Relaxed structures from a DFT study of the reaction O-H* + O-Si(SiCl3)Cl2* → (O)2Si(SiCl3)Cl* + HCl (later ligand exchange; following O-H* + Si2Cl6 → O-Si(SiCl3)Cl2* + HCl; the grafted Si is bonded to one O and two OH of the surface; SiCl3 = trichlorosilyl) on hydroxylated α-Al2O3(0001), with 15.3 bridging OH per nm²

They can include metastable forms and reference structures, such as a clean host or a free molecule. Learned potentials proposed many of the starting structures, and made any amorphous part.

A slab (Al49Cl5H20O84Si2), relaxed in r2SCAN+rVV10 with the first 35 atoms held:
160
Lattice="12.5758 0 0 -6.2879 10.891 0 0 0 25" pbc="T T F"
Al 0.001 0 6
Al 8.085 1.556 6
Al 3.594 3.112 6
Al -0.897 4.668 6
Al 7.187 6.224 6
Al 2.696 7.78 6
Al -1.796 9.335 6
O 11.002 0.59 6.137
O 1.299 1.069 6.137
O 3.871 1.453 6.137
O 6.511 2.146 6.137
O 9.383 2.625 6.137
O -0.621 3.009 6.137
O 2.019 3.702 6.137
O 4.892 4.181 6.137
O 7.464 4.565 6.137
O -2.472 5.258 6.137
O 0.401 5.737 6.137
O 2.972 6.121 6.137
O 5.612 6.814 6.137
O -4.091 7.293 6.137
O -1.519 7.677 6.137
O 1.121 8.369 6.137
O 3.994 8.848 6.137
O 6.565 9.233 6.137
O -3.37 9.925 6.137
O -0.498 10.404 6.137
O 2.074 10.789 6.137
Al 5.391 1.038 7.002
Al 0.899 2.594 7.002
Al 8.984 4.149 7.002
Al 4.492 5.705 7.002
Al 0.001 7.261 7.002
Al -4.49 8.817 7.002
Al 3.594 10.373 7.002
Al 2.694 0.515 7.282
Al 10.777 2.071 7.282
Al 6.293 3.63 7.281
Al 1.797 5.191 7.275
Al -2.696 6.745 7.28
Al 5.392 8.299 7.282
Al 0.899 9.856 7.282
O 4.272 0.072 8.284
O 6.786 0.562 8.281
O 9.597 0.932 8.281
O -0.217 1.623 8.287
O 2.294 2.117 8.283
O 5.108 2.492 8.283
O 7.871 3.174 8.285
O 10.387 3.662 8.281
O 0.613 4.044 8.284
O 3.379 4.728 8.278
O 5.893 5.22 8.28
O 8.703 5.595 8.278
O -1.115 6.291 8.271
O 1.4 6.785 8.278
O 4.212 7.155 8.271
O 6.975 7.842 8.277
O -3.093 8.341 8.273
O -0.286 8.716 8.279
O 2.474 9.403 8.278
O 4.991 9.894 8.277
O -4.778 10.27 8.278
Al 3.6 3.109 9.136
Al -0.911 4.67 9.136
Al 8.088 1.551 9.164
Al 7.199 6.22 9.157
Al 2.704 7.793 9.157
Al -1.804 9.339 9.158
Al 6.284 10.883 9.158
Al 5.39 1.035 9.621
Al 0.888 2.575 9.604
Al 8.98 4.138 9.624
Al 4.521 5.71 9.594
Al -0.016 7.29 9.597
Al -4.495 8.811 9.615
Al 3.588 10.371 9.625
O 0.2 5.633 10.433
O 2.988 6.342 10.418
O 5.815 6.694 10.447
O -1.532 7.899 10.448
O 8.354 0.118 10.469
O 11.185 0.476 10.476
O 1.103 0.958 10.471
O 3.852 1.688 10.467
O 6.687 2.038 10.478
O 9.205 2.513 10.479
O -0.587 3.229 10.51
O 2.198 3.614 10.465
O 4.688 4.087 10.493
O 7.463 4.78 10.471
O -2.276 5.138 10.454
O 8.309 7.179 10.464
O 1.306 8.232 10.479
O 3.798 8.734 10.456
O 6.557 9.445 10.459
O -3.192 9.813 10.464
O -0.689 10.297 10.466
Al 1.793 5.253 11.184
Al 2.678 0.507 11.392
Al 10.786 2.06 11.435
Al 6.296 3.629 11.42
Al -2.686 6.741 11.394
Al 5.383 8.271 11.389
Al 0.902 9.848 11.409
Al 8.062 1.57 11.744
Al 3.584 3.122 11.701
Al -0.907 4.685 11.709
Al 7.18 6.237 11.732
Al -1.82 9.362 11.736
Al 6.245 10.855 11.731
Al 2.656 7.768 11.771
O 4.233 7.284 12.488
O -0.269 8.871 12.53
O 4.038 0.007 12.611
O 6.922 0.443 12.601
O 9.598 1.107 12.582
O 2.348 2.077 12.555
O 5.081 2.672 12.589
O 7.653 3.096 12.635
O -1.984 3.556 12.594
O 6.022 5.12 12.598
O 8.728 5.755 12.566
O -1.273 6.206 12.584
O 1.615 6.526 12.634
H -0.565 6.872 12.594
O 6.77 7.754 12.614
O -2.927 8.214 12.611
O 2.257 9.294 12.633
O 5.108 9.735 12.589
O -4.771 10.445 12.564
H 4.792 0.616 12.672
O -0.471 1.441 12.683
H 1.098 3.406 12.691
H 8.389 3.729 12.669
O 0.756 4.326 12.67
O 3.166 4.687 12.692
H 3.933 5.308 12.687
H 7.523 8.364 12.655
H 3.029 9.882 12.688
H 0.346 1.898 12.892
H 4.338 7.319 13.445
H 7.217 0.17 13.473
H 9.786 1.289 13.503
H 2.56 1.964 13.493
H 5.218 2.867 13.517
H -1.784 3.445 13.529
H 6.306 4.9 13.488
H 8.914 5.953 13.485
H -2.576 7.973 13.476
H -0.094 8.9 13.473
H 5.396 9.459 13.462
H -4.561 10.572 13.489
Si 1.808 5.382 13.878
Cl 2.051 3.508 15.133
Cl 3.269 6.425 15.125
Cl -0.797 7.804 15.433
Cl -1.555 4.595 15.538
Si 0.091 5.891 15.492
Cl 0.78 5.819 17.42

A slab (Al49Cl4H19O84Si2), relaxed in r2SCAN+rVV10 with the first 35 atoms held:
158
Lattice="12.5758 0 0 -6.2879 10.891 0 0 0 25" pbc="T T F"
Al 0.001 0 6
Al 8.085 1.556 6
Al 3.594 3.112 6
Al -0.897 4.668 6
Al 7.187 6.224 6
Al 2.696 7.78 6
Al -1.796 9.335 6
O 11.002 0.59 6.137
O 1.299 1.069 6.137
O 3.871 1.453 6.137
O 6.511 2.146 6.137
O 9.383 2.625 6.137
O -0.621 3.009 6.137
O 2.019 3.702 6.137
O 4.892 4.181 6.137
O 7.464 4.565 6.137
O -2.472 5.258 6.137
O 0.401 5.737 6.137
O 2.972 6.121 6.137
O 5.612 6.814 6.137
O -4.091 7.293 6.137
O -1.519 7.677 6.137
O 1.121 8.369 6.137
O 3.994 8.848 6.137
O 6.565 9.233 6.137
O -3.37 9.925 6.137
O -0.498 10.404 6.137
O 2.074 10.788 6.137
Al 5.39 1.038 7.002
Al 0.899 2.594 7.002
Al 8.984 4.149 7.002
Al 4.492 5.705 7.002
Al 0.001 7.261 7.002
Al -4.49 8.817 7.002
Al 3.594 10.373 7.002
Al 2.695 0.517 7.28
Al 10.778 2.074 7.282
Al 6.291 3.63 7.279
Al 1.796 5.189 7.279
Al -2.695 6.743 7.281
Al 5.391 8.299 7.281
Al 0.899 9.855 7.282
O 4.276 0.066 8.279
O 6.789 0.558 8.279
O 9.597 0.933 8.28
O -0.219 1.625 8.286
O 2.296 2.116 8.275
O 5.109 2.488 8.274
O 7.871 3.176 8.281
O 10.386 3.664 8.28
O 0.611 4.046 8.284
O 3.374 4.733 8.28
O 5.89 5.226 8.274
O 8.701 5.599 8.276
O -1.11 6.288 8.284
O 1.401 6.784 8.285
O 4.207 7.156 8.279
O 6.969 7.845 8.275
O -3.094 8.34 8.272
O -0.281 8.714 8.28
O 2.476 9.402 8.284
O 4.99 9.896 8.28
O -4.778 10.269 8.276
Al 3.601 3.105 9.135
Al 7.19 6.223 9.149
Al 8.087 1.553 9.157
Al -0.905 4.664 9.156
Al 2.7 7.79 9.162
Al -1.799 9.334 9.151
Al 6.286 10.888 9.157
Al 5.392 1.033 9.614
Al 0.888 2.582 9.607
Al 8.979 4.145 9.615
Al 4.505 5.707 9.6
Al -0.004 7.275 9.609
Al -4.5 8.822 9.608
Al 3.591 10.377 9.621
O 3.861 1.674 10.45
O -1.531 7.907 10.445
O 8.36 0.121 10.47
O 11.184 0.488 10.475
O 1.107 0.958 10.459
O 6.697 2.033 10.465
O 9.205 2.522 10.475
O -0.591 3.248 10.507
O 2.191 3.588 10.459
O 4.698 4.071 10.455
O 7.458 4.786 10.458
O -2.28 5.137 10.454
O 0.231 5.634 10.477
O 2.976 6.348 10.456
O 5.8 6.703 10.453
O 8.29 7.187 10.45
O 1.306 8.244 10.491
O 3.801 8.742 10.469
O 6.558 9.457 10.461
O -3.191 9.816 10.459
O -0.684 10.296 10.471
Al 1.83 5.189 11.266
Al 2.685 0.513 11.389
Al 10.788 2.086 11.415
Al 6.291 3.626 11.393
Al -2.718 6.743 11.355
Al 5.392 8.299 11.391
Al 0.9 9.853 11.401
Al 12.546 0.017 11.732
Al 8.066 1.576 11.732
Al 3.581 3.104 11.699
Al -0.9 4.709 11.746
Al 7.154 6.239 11.722
Al -1.828 9.361 11.724
Al 2.676 7.796 11.766
O 5.109 2.65 12.549
O 8.697 5.759 12.548
O -1.355 6.263 12.539
O 4.235 7.318 12.53
O 6.931 0.442 12.605
O 9.608 1.118 12.583
O -0.415 1.541 12.64
O 2.4 2.023 12.556
O 7.655 3.099 12.625
O -2.011 3.578 12.631
O 3.174 4.654 12.578
O 6.011 5.112 12.582
H 3.922 5.283 12.591
H -0.694 6.975 12.57
O 6.763 7.762 12.619
O -2.97 8.234 12.587
H 7.522 8.368 12.649
O -0.285 8.855 12.56
O 2.262 9.319 12.639
O 5.127 9.779 12.6
O -4.772 10.439 12.564
O -2.233 10.884 12.619
H 4.803 0.611 12.657
H 0.37 2.112 12.684
H 8.394 3.728 12.661
O 1.634 6.642 12.718
H 3.021 9.927 12.676
O 0.608 4.418 12.814
H -2.625 7.956 13.439
H 7.273 0.172 13.46
H 9.761 1.363 13.495
H 2.685 1.822 13.452
H 5.25 2.84 13.476
H -1.625 3.316 13.47
H 6.307 4.871 13.462
H 8.889 5.981 13.459
H 4.414 7.385 13.468
H -0.102 9.007 13.488
H 5.46 9.495 13.455
H -4.583 10.644 13.479
Si 1.236 5.534 13.819
Cl -0.095 6.415 15.173
Cl 3.497 2.877 15.434
Si 2.758 4.818 15.494
Cl 4.438 6.031 15.513
Cl 1.995 4.936 17.393

A slab (Al49Cl4H19O84Si2), relaxed in r2SCAN+rVV10 with the first 35 atoms held:
158
Lattice="12.5758 0 0 -6.2879 10.891 0 0 0 25" pbc="T T F"
Al 0.001 0 6
Al 8.085 1.556 6
Al 3.594 3.112 6
Al -0.897 4.668 6
Al 7.187 6.224 6
Al 2.696 7.78 6
Al -1.796 9.335 6
O 11.002 0.59 6.137
O 1.299 1.069 6.137
O 3.871 1.453 6.137
O 6.511 2.146 6.137
O 9.383 2.625 6.137
O -0.621 3.009 6.137
O 2.019 3.702 6.137
O 4.892 4.181 6.137
O 7.464 4.565 6.137
O -2.472 5.258 6.137
O 0.401 5.737 6.137
O 2.972 6.121 6.137
O 5.612 6.814 6.137
O -4.091 7.293 6.137
O -1.519 7.677 6.137
O 1.121 8.369 6.137
O 3.994 8.848 6.137
O 6.565 9.233 6.137
O -3.37 9.925 6.137
O -0.498 10.404 6.137
O 2.074 10.788 6.137
Al 5.39 1.038 7.002
Al 0.899 2.594 7.002
Al 8.984 4.149 7.002
Al 4.492 5.705 7.002
Al 0.001 7.261 7.002
Al -4.49 8.817 7.002
Al 3.594 10.373 7.002
Al 2.697 0.519 7.283
Al 10.781 2.074 7.278
Al 6.288 3.631 7.281
Al 1.797 5.188 7.283
Al -2.694 6.743 7.281
Al 5.392 8.298 7.281
Al 0.896 9.855 7.28
O 4.278 0.066 8.29
O 6.786 0.558 8.28
O 9.601 0.935 8.273
O -0.21 1.621 8.278
O 2.3 2.118 8.281
O 5.103 2.489 8.278
O 7.871 3.177 8.278
O 10.384 3.667 8.271
O 0.615 4.046 8.279
O 3.372 4.738 8.288
O 5.888 5.225 8.274
O 8.698 5.599 8.275
O -1.113 6.291 8.282
O 1.398 6.785 8.281
O 4.201 7.152 8.284
O 6.972 7.844 8.277
O -3.09 8.336 8.28
O -0.285 8.713 8.283
O 2.479 9.404 8.273
O 4.996 9.895 8.273
O -4.77 10.268 8.279
Al 0.007 -0.001 9.148
Al 8.087 1.556 9.147
Al -0.9 4.666 9.14
Al 7.185 6.219 9.144
Al 2.689 7.79 9.143
Al 3.595 3.114 9.155
Al -1.797 9.33 9.165
Al 5.387 1.04 9.618
Al 0.906 2.592 9.612
Al 8.98 4.145 9.608
Al 4.478 5.709 9.617
Al 0.001 7.265 9.622
Al -4.484 8.816 9.613
Al 3.601 10.376 9.601
O 8.37 0.132 10.442
O 3.817 8.739 10.441
O 11.194 0.475 10.457
O 1.12 0.96 10.471
O 3.868 1.682 10.475
O 6.696 2.046 10.455
O 9.203 2.52 10.467
O -0.618 3.216 10.458
O 2.194 3.596 10.482
O 4.704 4.08 10.46
O 7.466 4.787 10.464
O -2.288 5.131 10.45
O 0.22 5.636 10.477
O 2.937 6.354 10.49
O 5.8 6.698 10.452
O 8.305 7.184 10.462
O -1.513 7.897 10.478
O 1.306 8.281 10.467
O 6.569 9.45 10.457
O -3.173 9.803 10.473
O -0.679 10.285 10.484
Al 2.709 0.506 11.387
Al 10.784 2.057 11.389
Al 6.287 3.631 11.393
Al 1.783 5.212 11.431
Al -2.697 6.732 11.374
Al 5.402 8.287 11.389
Al 0.919 9.892 11.361
Al 8.067 1.589 11.721
Al 3.573 3.16 11.721
Al -0.892 4.639 11.693
Al 7.161 6.237 11.71
Al 2.717 7.81 11.701
Al 6.27 10.878 11.716
Al -1.773 9.335 11.761
O 6.908 0.457 12.527
O -1.306 6.189 12.512
O 4.235 7.304 12.521
H 4.832 0.599 12.65
O 9.607 1.093 12.556
O -0.417 1.505 12.631
H 0.41 2.004 12.625
O 2.412 2.045 12.629
O 5.097 2.67 12.576
O 7.656 3.097 12.63
O -2.013 3.536 12.615
O 0.627 4.38 12.632
O 3.152 4.688 12.602
O 6.034 5.113 12.597
O 8.688 5.786 12.607
O 6.774 7.761 12.613
O -2.914 8.218 12.626
H 7.516 8.386 12.637
O 2.318 9.364 12.571
O 5.123 9.769 12.568
H 3.05 10.009 12.624
O -4.756 10.438 12.559
O -2.213 10.88 12.619
H 8.399 3.72 12.685
H 3.88 5.326 12.68
O -0.219 8.901 12.709
O 1.524 6.872 12.765
H 1.063 3.659 13.087
H 7.097 0.234 13.443
H -1.626 3.242 13.444
H 6.397 4.853 13.447
H -1.596 6.015 13.41
H 9.739 1.283 13.486
H 2.8 1.752 13.46
H 5.267 2.921 13.483
H 8.707 6.193 13.475
H 4.356 7.486 13.456
H -2.585 8.031 13.511
H 5.348 9.527 13.468
H -4.585 10.611 13.484
Si 0.57 7.836 13.636
Cl -0.771 7.039 15.1
Cl 3.923 8.523 15.421
Si 1.861 8.862 15.39
Cl 7.97 0.048 15.486
Cl 1.348 8.28 17.297
